With rev-vdW-DF2, we obtain for the reaction Rh(CO)* → Rh* + CO* on Rh(111) a Rh–C distance in the transition state, breaking bond of 2.54 Å, a rigid-slab imaginary frequency at the first-order saddle point, given as a positive number of 78 1/cm, a net Bader charge of the adsorbate at the transition state of -0.12 e and a ZPE correction to the forward barrier of -0.02 eV. Calculations on the reaction RhCp(CO)2* → RhCp(CO)* + CO* on Si-terminated MnP-type RhSi(011) (axes b < a < c) with rev-vdW-DF2 (remark: the barrier may be too low, as DFT didn't follow the whole path) yield a Rh–C distance in the transition state, breaking bond of 2.80 Å, a rigid-slab imaginary frequency at the first-order saddle point, given as a positive number of 82 1/cm, a net Bader charge of the adsorbate at the transition state of -1.09 e and a ZPE correction to the forward barrier of -0.05 eV. Calculations on the reaction Rh(C2H5)Cl2* + H* → RhCl2* + C2H6* on Al/Rh-terminated RhAl(110) with rev-vdW-DF2 yield a Rh–C distance in the transition state, breaking bond of 2.21 Å, a carbon-hydrogen distance in the activated complex (bond being formed) of 1.60 Å, a rigid-slab imaginary frequency at the first-order saddle point, given as a positive number of 850 1/cm, a net Bader charge of the adsorbate at the transition state of -1.31 e and a ZPE correction to the forward barrier of -0.02 eV.